First-principles data

InGaZnO4 (P2/m), N on O's site, Ga and Zn ordered in rows, charge +1, spin 1, on the O site with 2 Ga and 2 Zn at a mean 1.99 Å, about Cs symmetry, nucleus: Zn with 3 O at 1.95 to 1.97 Å and 1 N at 2.04 Å, 2.04 Å from the atom with the most spin, mean of 2 alike by r²SCAN on HSE06 geometries (remark: this charge is never the stable one) -> C$_Q$(⁶⁷Zn) 19.9 MHz, net spin within the atom's Voronoi cell 0.059 electrons
a-Si$_3$N$_4$ slab terminated by NH$_2$ (4.3 nm⁻²) and NH (4.3 nm⁻²), reaction [C2H3O2]* + TiCl4 → Cl* + [C2H3O2]TiCl3 at a full inhibitor layer of acetic acid (bound by AcOH + NH2* → C2H3O2* + NH3; 4.3 per nm²), less one molecule per cell,, 1.16 nm² cell, gas at 10 Pa by transition-state theory on rev-vdW-DF2//r²SCAN+rVV10 (remark: not checked against measurements; its edge-sharing tetrahedra may be unusually reactive; one patch of a glass that a learned potential made; the slab has a lower form; with estimated vibrations) -> log10 of the forward rate constant from the adsorbed state (s⁻¹) at 250 °C -6.9